clean Ru(0001), reaction Ru(chd)(CO)3 → C9H7O3Ru* + H* (by C-H scission; Ru(chd)(CO)3 = tricarbonyl(1,3-cyclohexadiene)ruthenium) at a full inhibitor layer of acetic acid (bound by AcOH → C2H3O2* + ½ H2; 7.6 per nm²), lateral cell area: 1.57 nm² by optB88-vdW//r2SCAN+rVV10 (remark: not checked against measurements; a surface atom is drawn up, over an unknown barrier; from a constrained structure, not a true saddle; the inhibitors move aside, over an unknown barrier) => energy of the transition state with respect to the separated reactants 5.13 eV, energy barrier with respect to the adsorbed state 5.72 eV, ΔE‡ shift of the TS level by the inhibitor (inhibited − uninhibited, best site on each) 7.27 eV
amorphous Al2O3 with 7.2 OH/nm², reaction O-[C4H12NSi]* + MoCp2H2 → O-MoH(C5H5)2* + [C4H12NSi]H (MoCp2H2 = bis(cyclopentadienyl)dihydridomolybdenum) at a full inhibitor layer of bis(dimethylamino)dimethylsilane (bound by SiMe2(NMe2)2 + H* → SiC4H12N* + C2H7N; 1.8 per nm²), lateral cell area: 1.11 nm² by HSE06-D3(BJ)//r2SCAN+rVV10 (remark: not checked against measurements; from a constrained structure, not a true saddle; one patch of a glass that a learned potential made; the slab has a lower form; the true top may be higher) => energy of the transition state with respect to the separated reactants 2.34 eV, energy barrier with respect to the adsorbed state 2.98 eV
clean Mo(110), reaction [C5H7O2]* + Mo(NtBu)2(NMe2)2 → NMe2* + [C5H7O2]Mo(NtBu)2(NMe2)* (Mo(NtBu)2(NMe2)2 = bis(tert-butylimido)bis(dimethylamido)molybdenum) at a full inhibitor layer of acetylacetone (enol) (bound by Hacac → C5H7O2* + ½ H2; 3.3 per nm²), lateral cell area: 1.54 nm² by optB88-vdW//r2SCAN+rVV10 (remark: not checked against measurements; from a constrained structure, not a true saddle) => energy of the transition state with respect to the separated reactants 3.66 eV, energy barrier with respect to the adsorbed state 4.65 eV
BPSG dielectric containing three boron and two phosphorus atoms per 14 silicon atoms (represented by Si28B6P4O75), reaction Si-O + HF → Si-F + H-O of one molecule with one Si-O bond, breaking one 1.6 Å bond, chosen for its low saddle-point energy, between an attacked Si with 4 O ligands and a leaving O linking 2 Si at an angle of 138° by r2SCAN on r2SCAN+rVV10 geometries (remark: barely checked against measurements; the glass is a bond-switching model; probably about 0.2 eV too low, to judge by coupled cluster on molecules; the highest of 2 saddles) => saddle-point energy (isolated molecule + pristine glass taken as zero) 0.63 eV, barrier to reaction from the molecule's energetically most favourable state beside the bond 0.89 eV
a-Si3N4 with 4.3 NH2/nm² and 4.3 NH/nm², reaction N-H* + Hf(NMe2)4 → N-Hf(NMe2)3* + HNMe2 (Hf(NMe2)4 = tetrakis(dimethylamido)hafnium) at a full inhibitor layer of 2,2,6,6-tetramethyl-3,5-heptanedione (enol) (bound by Hthd + NH2* → C11H19O2* + NH3; 1.7 per nm²), lateral cell area: 1.16 nm² by ωB97M-V//r2SCAN+rVV10 (remark: not checked against measurements; from a constrained structure, not a true saddle; its edge-sharing tetrahedra may be unusually reactive; one patch of a glass that a learned potential made; the slab has a lower form) => energy of the transition state with respect to the separated reactants 5.19 eV, energy barrier with respect to the adsorbed state 5.98 eV, ΔE‡ shift of the TS level by the inhibitor (inhibited − uninhibited, best site on each) 6.17 eV
hydrogenated amorphous silicon carbon nitride (SiCN:H) with 39 at.% H (model composition Si36N22C28H54), reaction Si-CH3 + HF → Si-F + CH4 of one molecule with one Si-CH3 bond, one site picked for a low-lying product, d(Si–C) = 1.85 Å, attacked Si bound to 2 N + 2 C, leaving C to 3 H + 1 Si, ∠Si–C–X = 108°, 110°, 114° by rev-vdW-DF2 on r2SCAN+rVV10 geometries (remark: barely checked against measurements; the glass is a bond-switching model; probably about 0.2 eV too low, to judge by coupled cluster on molecules; the highest of 2 saddles) => saddle-point energy (isolated molecule + pristine glass taken as zero) 1.69 eV, barrier to reaction from the molecule's energetically most favourable state beside the bond 1.72 eV
bare TiN(100) surface, reaction [C4H9O3P]H* + MoCl5 → [C4H9O3P]MoCl4* + HCl at a full inhibitor layer of butylphosphonic acid (bound by BuPO3H2 → PC4H10O3* + ½ H2; 5.6 per nm²), lateral cell area: 1.78 nm² by rev-vdW-DF2//r2SCAN+rVV10 (remark: not checked against measurements; from a constrained structure, not a true saddle) => energy of the transition state with respect to the separated reactants 5.42 eV
clean W(110), reaction Hf(NMe2)4 → Hf(NMe2)3* + NMe2* (Hf(NMe2)4 = tetrakis(dimethylamido)hafnium) at a full inhibitor layer of butylphosphonic acid (bound by BuPO3H2 → PC4H10O3* + ½ H2; 5.4 per nm²), less one molecule per cell,, lateral cell area: 1.48 nm² by optB88-vdW//r2SCAN+rVV10 (remark: not checked against measurements; from a constrained structure, not a true saddle; the inhibitors move aside, over an unknown barrier; the reference layer relaxed to a lower form) => energy of the transition state with respect to the separated reactants 7.84 eV, energy barrier with respect to the adsorbed state 8.74 eV, ΔE‡ shift of the TS level by the inhibitor (inhibited − uninhibited, best site on each) 10.80 eV
amorphous SiO2 with 4.1 OH/nm², reaction [C7H17NO2Si]H* + MoCl5 → [C7H17NO2Si]MoCl4* + HCl at a full inhibitor layer of (3-aminopropyl)triethoxysilane (bound by APTES + H* → SiC7H18NO2* + C2H6O; 1.4 per nm²), less one molecule per cell,, lateral cell area: 1.45 nm² by HSE06-D3(BJ)//r2SCAN+rVV10 (remark: not checked against measurements; an unconfirmed saddle; one patch of a glass that a learned potential made; the slab has a lower form) => energy of the transition state with respect to the separated reactants 0.05 eV, energy barrier with respect to the adsorbed state 1.56 eV
bare Cu(111), reaction C3H7Cl2Si* + H2O → C3H8Cl2Si + OH* at a full inhibitor layer of trichloro(propyl)silane (bound by Si(nPr)Cl3 → SiC3H7Cl2* + Cl*; 2.0 per nm²), 1.48 nm² cell by r2SCAN+rVV10 (remark: this method missed its lab check on layers' densities and losses) => energy of the transition state with respect to the separated reactants 0.80 eV, reaction energy with the products still adsorbed, referenced to the separated reactants 0.07 eV, ΔEr for non-interacting reactants going to non-interacting products 0.85 eV, by-product desorption energy 0.78 eV
organosilicate glass (SiCOH) with CH2 as a quarter of its bridges (modelled as Si32C16O48H32), reaction Si-O + HCl → Si-Cl + H-O of one molecule with one Si-O bond, lowest found in a search over such bonds by rev-vdW-DF2 on r2SCAN+rVV10 geometries (remark: barely checked against measurements; the glass is a bond-switching model; probably about 0.2 eV too low, to judge by coupled cluster on molecules; the attacked bond doesn't fully break) => saddle-point energy (isolated molecule + pristine glass taken as zero) 0.78 eV
amorphous TiO2 with 4.1 OH per nm², reaction O-H* + Ru(tmm)(CO)3 → O-Ru(CO)3(tmm·H)* (Ru(tmm)(CO)3 = tricarbonyl(trimethylenemethane)ruthenium) at a full inhibitor layer of 3-hexyne (bound by hexyne + H* → C6H11*; 2.7 per nm²), 1.46 nm² cell by optB88-vdW//r2SCAN+rVV10 (remark: not checked against measurements; one patch of a glass that a learned potential made) => energy of the transition state with respect to the separated reactants 1.32 eV, energy barrier with respect to the adsorbed state 1.98 eV, ΔE‡ shift of the TS level by the inhibitor (inhibited − uninhibited, best site on each) 1.22 eV, reaction energy with the products still adsorbed, referenced to the separated reactants 0.28 eV
clean Co(0001), reaction Ru(EtCp)(NC4H4) → Ru(EtCp)* + NC4H4* (Ru(EtCp)(NC4H4) = (ethylcyclopentadienyl)(pyrrolyl)ruthenium), lateral cell area: 0.84 nm² by RPBE//r2SCAN+rVV10 (remark: r2SCAN+rVV10 missed its lab check on barriers; from a constrained structure, not a true saddle) => energy of the transition state with respect to the separated reactants 0.48 eV
wurtzite CoO(0001) with 5.7 bridging OH per nm² (a model of cobalt's native oxide), reaction O-H* + HfCl4 → O-HfCl3* + HCl, 1.40 nm² cell by r2SCAN+rVV10 (remark: this method missed its lab check on barriers; other bonds change too; the products lie above the transition state; the saddle covers only an earlier part of the step; the saddle covers only part of the step) => energy of the transition state with respect to the separated reactants -2.52 eV
monoclinic ZrO2(-111), hydroxylated (4.5 bridging OH per nm²), reaction O-[C3H9Si]* + Hf(NMe2)4 → O-Hf(NMe2)3* + [C3H9Si]NMe2 (Hf(NMe2)4 = tetrakis(dimethylamido)hafnium) at a full inhibitor layer of (dimethylamino)trimethylsilane (bound by SiMe3(NMe2) + H* → SiC3H9* + C2H7N; 3.0 per nm²), less one molecule per cell,, lateral cell area: 1.33 nm² by HSE06-D3(BJ)//r2SCAN+rVV10 (remark: not checked against measurements; from a constrained structure, not a true saddle) => energy of the transition state with respect to the separated reactants 0.90 eV, energy barrier with respect to the adsorbed state 1.92 eV
organosilicate glass (SiCOH) with CH3/Si = 2/3 (Si27C18O45H54 model), reaction Si-O + HBr → Si-Br + H-O of one molecule with one Si-O bond, attack on Si bonded to 3 O and 1 C, cleaving one 1.63 Å bond to O that bridges 2 Si at 140°, site chosen for low TS energy by r2SCAN on r2SCAN+rVV10 geometries (remark: barely checked against measurements; the glass is a bond-switching model; probably about 0.2 eV too low, to judge by coupled cluster on molecules) => saddle-point energy (isolated molecule + pristine glass taken as zero) 1.08 eV, barrier to reaction from the molecule's energetically most favourable state beside the bond 1.20 eV
bare a-HfO2, ligand transfer O* + TiF4 → O-TiF3* + F*, which hands F to a top Hf atom (originally bonded to 5 O), lateral cell area of 1.19 nm² by r2SCAN+rVV10 (remark: not checked against measurements; a higher saddle may lie on the way; one patch of a glass that a learned potential made) => ETS − E_separated reactants -2.40 eV, backward reaction barrier 0.03 eV
hydrogenated amorphous silicon nitride (SiN:H) with 20% H (modelled as Si44N62H26), reaction Si-H + CH3OH → Si-OCH3 + H2 of one molecule with one Si-H bond, mean over 3 typical bonds by r2SCAN+rVV10 (remark: barely checked against measurements; the glass is a bond-switching model; probably about 0.2 eV too low, to judge by coupled cluster on molecules) => saddle-point energy (isolated molecule + pristine glass taken as zero) 1.92 eV, barrier to reaction from the molecule's energetically most favourable state beside the bond 2.10 eV
sp²-bonded amorphous phase of BN, reaction B-N + NH3 → B-NH2 + H-N of one molecule with one B-N bond, a single typical 1.47 Å bond between the attacked B (bound to 3 N) and the leaving N (bound to 3 B, angles to the bond 110° and 122°) by rev-vdW-DF2 on r2SCAN+rVV10 geometries (remark: barely checked against measurements; the glass is a bond-switching model; probably about 0.2 eV too low, to judge by coupled cluster on molecules; the attacked bond doesn't fully break) => saddle-point energy (isolated molecule + pristine glass taken as zero) 1.34 eV
amorphous HfSiO4, reaction Hf-O + H2 → Hf-H + H-O of one molecule with one Hf-O bond, lowest found in a search over such bonds by r2SCAN+rVV10 (remark: barely checked against measurements; a learned potential made the glass; probably about 0.2 eV too low, to judge by coupled cluster on molecules; the search is unsure in glasses with a metal; the attacked bond doesn't fully break) => saddle-point energy (isolated molecule + pristine glass taken as zero) 0.95 eV
amorphous phase of MgSiO3, reaction Si-O + H2O → Si-OH + H-O of one molecule with one Si-O bond, lowest identified by screening such bonds by r2SCAN on r2SCAN+rVV10 geometries (remark: barely checked against measurements; a learned potential made the glass; probably about 0.2 eV too low, to judge by coupled cluster on molecules; the search is unsure in glasses with a metal; the attacked bond doesn't fully break) => saddle-point energy (isolated molecule + pristine glass taken as zero) 0.13 eV
silicon (100)-(2×1) with a single chlorine on each dimer atom, etch step (*Si)SiCl3 + Cl(g) → *Si• + SiCl4(g) (Cl• breaking the last Si-Si back bond; once the site has reacted with 2 Cl2), lateral cell area of 1.18 nm² by HSE06-D3(BJ)//r2SCAN+rVV10 with a CCSD(T) cluster correction (remark: this method missed its lab check on barriers; includes the strain of a crowded layer; semilocal DFT tends to lower or remove radicals' barriers; without the halogen atom's spin-orbit coupling) => ETS − E_separated reactants 0.48 eV
amorphous WO3 with an OH density of 4.1 nm⁻², as a model of native W oxide, reaction [C2H3O2]* + Hf(NMe2)4 → NMe2* + [C2H3O2]Hf(NMe2)3 (Hf(NMe2)4 = tetrakis(dimethylamido)hafnium) at a full inhibitor layer of acetic acid (bound by AcOH + OH* → C2H3O2* + H2O; 3.4 per nm²), lateral cell area: 1.46 nm² by optB88-vdW//r2SCAN+rVV10 (remark: not checked against measurements; from a constrained structure, not a true saddle; may be too low, as electrons probably enter the slab's coarsely sampled conduction band; one patch of a glass that a learned potential made) => energy of the transition state with respect to the separated reactants 0.03 eV, energy barrier with respect to the adsorbed state 1.91 eV